Simulation summary

## Zn4SSe3 (No. 115)
PET-OMAD-S (machine-learned potential) results
elastic stiffness c44: 40.77 GPa
ν_VRH: 0.302
longitudinal wave velocity of the polycrystalline aggregate: 4.526 km/s
polycrystalline transverse sound velocity: 2.409 km/s
θD^el: 288.0 K

## SnZn2AuCa (No. 107)
MACE-MPA-0 (machine-learned potential) results
elastic stiffness c44: 19.90 GPa
ν_VRH: 0.372
longitudinal wave velocity of the polycrystalline aggregate: 3.141 km/s
polycrystalline transverse sound velocity: 1.417 km/s
θD^el: 169.8 K

## NiMn3 (No. 221)
PBEsol results
remark: doubtful
elastic stiffness c44: 216.3 GPa
ν_VRH: 0.274
longitudinal wave velocity of the polycrystalline aggregate: 7.491 km/s
polycrystalline transverse sound velocity: 4.178 km/s
θD^el: 637.4 K

## Pt2BaAs (No. 122)
HISS results
elastic stiffness c44: 10.54 GPa
ν_VRH: 0.384
longitudinal wave velocity of the polycrystalline aggregate: 3.487 km/s
polycrystalline transverse sound velocity: 1.516 km/s
θD^el: 168.7 K

## Ta2CuAl (I4/mmm)
SevenNet-l3i5 (machine-learned potential) results
elastic stiffness c44: 74.85 GPa
ν_VRH: 0.371

## GaIn2PSb2 (No. 156)
PBEsol results
elastic stiffness c44: 23.34 GPa
ν_VRH: 0.285
hardness (Vickers, empirical estimate): 3.893 GPa
longitudinal wave velocity of the polycrystalline aggregate: 3.984 km/s
polycrystalline transverse sound velocity: 2.185 km/s
θD^el: 234.9 K

## CaAlIn5 (P4/mmm)
PET-MAD-S 1.6 (machine-learned potential) results
elastic stiffness c44: 2.30 GPa
ν_VRH: 0.442
longitudinal wave velocity of the polycrystalline aggregate: 2.771 km/s
polycrystalline transverse sound velocity: 0.895 km/s
θD^el: 103.1 K

## Pb8S3SeTe4 (No. 166)
PET-OMat-S (machine-learned potential) results
elastic stiffness c44: 34.65 GPa
ν_VRH: 0.276
longitudinal wave velocity of the polycrystalline aggregate: 2.997 km/s
polycrystalline transverse sound velocity: 1.667 km/s
θD^el: 175.1 K

## Hf3CN2 (P-62m)
PET-OMAD-S (machine-learned potential) results
elastic stiffness c44: 46.56 GPa
ν_VRH: 0.308
longitudinal wave velocity of the polycrystalline aggregate: 5.300 km/s
polycrystalline transverse sound velocity: 2.793 km/s
θD^el: 405.9 K

## ScCu5 (P6/mmm)
SevenNet-0 (machine-learned potential) results
elastic stiffness c44: 30.25 GPa
ν_VRH: 0.337
longitudinal wave velocity of the polycrystalline aggregate: 4.753 km/s
polycrystalline transverse sound velocity: 2.357 km/s
θD^el: 325.8 K

## Al2ZnZr3 (No. 123)
PET-MAD-S 1.6 (machine-learned potential) results
elastic stiffness c44: 86.73 GPa
ν_VRH: 0.289
longitudinal wave velocity of the polycrystalline aggregate: 5.481 km/s
polycrystalline transverse sound velocity: 2.985 km/s
θD^el: 372.5 K

## SnSc2P (No. 166)
SevenNet-0 (machine-learned potential) results
elastic stiffness c44: 18.23 GPa
ν_VRH: 0.399
longitudinal wave velocity of the polycrystalline aggregate: 5.069 km/s
polycrystalline transverse sound velocity: 2.075 km/s
θD^el: 250.3 K

## Mo2W2Ta (No. 139)
MACE-MPA-0 (machine-learned potential) results
elastic stiffness c44: 103.0 GPa
ν_VRH: 0.336
longitudinal wave velocity of the polycrystalline aggregate: 5.712 km/s
polycrystalline transverse sound velocity: 2.840 km/s
θD^el: 374.2 K

## InMg7 (No. 187)
PET-MAD-S 1.6 (machine-learned potential) results
elastic stiffness c44: 20.01 GPa
ν_VRH: 0.281
longitudinal wave velocity of the polycrystalline aggregate: 5.060 km/s
polycrystalline transverse sound velocity: 2.791 km/s
θD^el: 327.9 K

## KNa2P (R3m)
PET-MAD-S 1.6 (machine-learned potential) results
elastic stiffness c44: 4.77 GPa
ν_VRH: 0.239
longitudinal wave velocity of the polycrystalline aggregate: 4.357 km/s
polycrystalline transverse sound velocity: 2.550 km/s
θD^el: 268.7 K

## Mg3BN3 (No. 123), initialized in the P4/mmm phase
PET-OMat-S (machine-learned potential) results
elastic stiffness c44: 35.88 GPa
ν_VRH: 0.288
longitudinal wave velocity of the polycrystalline aggregate: 8.196 km/s
polycrystalline transverse sound velocity: 4.475 km/s
θD^el: 669.9 K

## InCo2Ta (No. 225)
HSE06 results
elastic stiffness c44: 130.9 GPa
maximum atom-resolved spin moment: 1.561 μ_B
ν_VRH: 0.235
longitudinal wave velocity of the polycrystalline aggregate: 4.979 km/s
polycrystalline transverse sound velocity: 2.930 km/s
θD^el: 394.4 K

## Ni5SiAs (P4/mmm)
SevenNet-l3i5 (machine-learned potential) results
elastic stiffness c44: 80.35 GPa
ν_VRH: 0.351
longitudinal wave velocity of the polycrystalline aggregate: 5.629 km/s
polycrystalline transverse sound velocity: 2.699 km/s
θD^el: 394.4 K

## In2PdMg6 (No. 189)
MACE-MPA-0 (machine-learned potential) results
elastic stiffness c44: 18.72 GPa
ν_VRH: 0.296
longitudinal wave velocity of the polycrystalline aggregate: 3.985 km/s
polycrystalline transverse sound velocity: 2.146 km/s
θD^el: 256.0 K

## half-Heusler SnIrTa
r2SCAN results
elastic stiffness c44: 90.00 GPa
ν_VRH: 0.316
longitudinal wave velocity of the polycrystalline aggregate: 4.756 km/s
polycrystalline transverse sound velocity: 2.469 km/s
θD^el: 303.9 K

## MgTa2Sn (P4/mmm)
PBEsol results
elastic stiffness c44: 81.19 GPa
isotropically averaged Drude plasma energy: 4.428 eV
intraband plasma energy for polarisation parallel to the basal plane: 3.942 eV
bare c-axis plasma frequency ωp,c: 5.266 eV
ρ0λ averaged over transport directions: 17.43 10⁻¹⁶ Ω m²
basal-plane ρλ: 20.62 10⁻¹⁶ Ω m²

## Ge5S4Se (No. 166)
PBEsol results
elastic stiffness c44: 74.24 GPa
ν_VRH: 0.202
longitudinal wave velocity of the polycrystalline aggregate: 5.385 km/s
polycrystalline transverse sound velocity: 3.292 km/s
θD^el: 402.1 K

## GaNbBr6 (No. 148)
PET-MAD-S 1.6 (machine-learned potential) results
elastic stiffness c44: 7.03 GPa
ν_VRH: 0.240
longitudinal wave velocity of the polycrystalline aggregate: 2.069 km/s
polycrystalline transverse sound velocity: 1.210 km/s
θD^el: 126.5 K

## SnMgO3 (No. 155)
PET-OMAD-S (machine-learned potential) results
elastic stiffness c44: 78.03 GPa
ν_VRH: 0.285
longitudinal wave velocity of the polycrystalline aggregate: 6.776 km/s
polycrystalline transverse sound velocity: 3.717 km/s
θD^el: 549.6 K